Calculations on the (11-20) surface of PbSnSe2 (space group R-3m) (4.3 Å film) with r²SCAN yield an ionization potential (IP) of 4.8 eV.

With r2SCAN+rVV10, we obtain for a (001)-oriented surface of strontium osmium oxide SrOsO<sub>3</sub> (space group C2/m) (16.4-Å-thick slab) an ionization potential (IP) of 4.2 eV.